- low-density amorphous InGaZnO4 (5.53 g/cm³), Zn atom (bonded to 5 O; 3.70 Å from the defect) at interstitial H (charge +1; as a hydroxyl; nearest metals Zn at 2.4 Å, Ga at 2.6 Å, Ga at 2.6 Å, In at 3.1 Å and Zn at 3.2 Å): HSE06 on r²SCAN geometries (remark: such values missed their lab check; a learned potential made the glass) quadrupole coupling C_Q of ⁶⁷Zn -21.5 MHz